formula & symmetry & functional & result \\
\hline
BaScGe & P4/nmm & r²SCAN & plasma frequency 1.88 eV; rms Fermi velocity 3.18 ×10⁵ m/s; resistivity times mean free path 46.1 ×10⁻¹⁶ Ω m²; lowest plasma frequency 1.81 eV; highest plasma frequency 1.92 eV; resistivity times mean free path along best axis 45.4 ×10⁻¹⁶ Ω m² \\
C$_{16}$H$_{12}$BrN & C2 & r²SCAN+rVV10 & electrons per atom (filled shells, Br 4p) 5.0; band centre from the valence band top (filled shells, Br 4p) -2.07 eV \\
Fe1 O6 Si2 Zn1 & C2/c & r²SCAN+U shifted to the HSE06 gap & refractive index at long wavelengths 1.72; electronic permittivity 2.97; refractive index at 589 nm 1.74; birefringence at long wavelengths 0.048; birefringence at 589 nm 0.051; Abbe number 53 \\
Cu2 Pd1 Se3 & C2/m & r²SCAN & volume 19.3 Å³ per atom \\
Hf1 Mg1 & P$\bar{3}$m1 & r²SCAN & states at Fermi level with spin-orbit coupling 0.55 per eV per atom; cohesive energy with spin-orbit coupling 3.83 eV/atom \\
Ce2 Co1 Ru1 & Pmmn & r²SCAN & electrons per atom (filled shells, Ru 4d) 7.2; band centre from the Fermi level (filled shells, Ru 4d) -2.67 eV \\
C$_{17}$H$_{17}$BrN$_2$ & P$\bar{1}$ & r²SCAN+rVV10 & mean Bader basin volume (C) 9.8 Å³; mean Bader basin volume (H) 6.5 Å³; mean Bader basin volume (N) 11.0 Å³; mean Bader basin volume (Br) 36.6 Å³ \\
Cr2 N6 Th3 & I4/mmm & r²SCAN & volume 13.2 Å³ per atom \\
Ni1 O2 & P6$_3$mc & r²SCAN+U+rVV10 & electron density of states mass 2.9 m_e; effective density of conduction states at 300 K 1.3e+20 per cm³; distance to the next conduction band 0.42 eV; hole mass 3.8 m_e; hole density of states mass 13 m_e; effective density of valence states at 300 K 1.2e+21 per cm³ \\
FeNiPt2 & P4/mmm & r²SCAN & magnetisation 1.04 T; spin polarisation at Fermi level -68 % \\
Sc2InSi2 & P4/mbm & r²SCAN & formation energy -0.64 eV per atom \\
Al3 La3 Rh1 Si2 & P$\bar{6}$2m & r²SCAN & nearest neighbours (Rh–Al) 2.73 Å; nearest neighbours (Al–Si) 2.89 Å; nearest neighbours (La–Rh) 2.97 Å \\
Bi1 K1 P2 S7 & P2$_1$/c & r²SCAN+rVV10 & energy above hull 0.0 meV/atom; cohesive energy 3.52 eV/atom; density 3.34 g/cm³; formation energy with spin-orbit coupling -0.565 eV/atom \\
Au1 Co4 La8 & C2/m & r²SCAN & states at the Fermi level per eV per atom of its element (La 5d) 0.80; states at the Fermi level per eV per atom of its element (La 4f) 0.057; states at the Fermi level per eV per atom of its element (Co 3d) 0.30; states at the Fermi level per eV per atom of its element (Au 5d) 0.067 \\
Al4 Ca2 Pd1 Pt3 & P$\bar{4}$m2 & r²SCAN & resistivity times mean free path along worst axis 25.2 ×10⁻¹⁶ Ω m² \\
As1 Pd5 Zn2 & Pbam & r²SCAN & states at the Fermi level 0.34 per eV per atom \\
In1 Ti2 V1 & P4/mmm & r²SCAN & volume 17.4 Å³ per atom \\
Cu1 Hf1 Zn2 & F$\bar{4}$3m & r²SCAN & interband ε2 (3 eV) 13; interband ε2 (5 eV) 11 \\
Cr3 O5 & C2/c & r²SCAN+U & magnetisation 1.18 T; spin polarisation at Fermi level 100 % \\
Y4Ga3Si & Pmm2 & r²SCAN & electrons per atom (filled shells, Si 3p) 3.0; band centre from the Fermi level (filled shells, Si 3p) -2.55 eV \\
N6 Sr1 & Fddd & r²SCAN & elastic constant (C11) 87.2 GPa; elastic constant (C12) 46.2 GPa; elastic constant (C13) 24.0 GPa; elastic constant (C22) 82.3 GPa; elastic constant (C23) 28.6 GPa; elastic constant (C33) 45.3 GPa \\
Ag1 Au1 Sc2 & P4/mmm & r²SCAN & mean Bader charge (Sc) 1.61 e; mean Bader charge (Ag) -1.35 e; mean Bader charge (Au) -1.86 e \\
Cu1 Mg3 Pd2 & P4/mmm & r²SCAN & volume 15.6 Å³ per atom \\
B1 Ga1 O4 Sn1 & Pnma & r²SCAN & gap slope with pressure -65.8 meV/GPa; calculated gap slope with log volume 5.44 eV; calculated least direct gap slope with log volume 6.24 eV; hydrostatic bulk modulus 82.6 GPa \\